Computed values

PBE run on AuCu3 in R-3m, (11-20) surface, 5.4 Å film (remark: doubtful: it includes the strain energy of another functional's geometry) finished: specific surface energy = 1.52 J m⁻²
r2SCAN+D3(BJ) run on BiSrO2I in Cmcm, (100) facet, 11.7 Å thick finished: electron affinity (EA) = 4.20 eV
MACE-MPA-0 (machine-learned potential) run on ZnPd2La in P63/mmc finished: lowest zone-centre optic mode frequency (negative when imaginary) = 48.90 cm-1
PBEsol run on InBP2, (11-20) thin film, about 7 Å thick, orientation given in the ordered crystal's axes, with antimony in place of the outermost phosphorus finished: electron affinity (EA) = 4.31 eV
WC run on C15 HfV2 in Fd-3m, neutral V-on-Hf antisite, 24-atom cell finished: DOS near E_F (about ±0.4 eV) = 1.988 states/eV per atom
PBEsol run on PdNiGaAs in Pmn21, (100) surface, 7.0 Å film finished: WF = 4.75 eV
RPBE+U run on MnKS2 in C2/c, (001) facet, 9.7 Å thick (remark: doubtful: it includes the strain energy of another functional's geometry) finished: specific surface energy = 0.14 J m⁻²
r²SCAN run on KSbS2 in C2/c, (001) surface, 14.6 Å film finished: avg. NN distance r_NN = 2.614 Å, slab thickness between the outermost nuclei = 12.09 Å, shortest nearest-neighbor distance = 2.350 Å
PBEsol run on Sr4BaO5 in Immm, (010) facet, 10.4 Å thick finished: avg. NN distance r_NN = 2.496 Å, slab thickness between the outermost nuclei = 8.165 Å, shortest nearest-neighbor distance = 2.435 Å
PBE run on Ni, (110) thin film, ~9 Å thick, outermost Ni replaced by Pt finished: magnetic moment = 0.58 μB/atom
r²SCAN run on AlSc3N4 in I4/mmm finished: calculated largest energy gap near the Fermi level = 0.818 eV, calculated gap between the highest occupied and lowest unoccupied levels = 0.818 eV
PBEsol run on NbTaY2O8 in C2 finished: lattice parameter along the a axis = 6.959 Å, b-axis lattice constant = 10.90 Å, lattice parameter c = 5.047 Å